Calculated properties

YGaSc2Al2N6 [C2], at 4 GPa; PBE; effective mass of electrons: 0.41 m0
Ba4SrZr5O15 [Cmmm], +2.25% biaxial strain in the (001) plane, other dimensions held; PBE; effective mass of electrons: 0.54 m0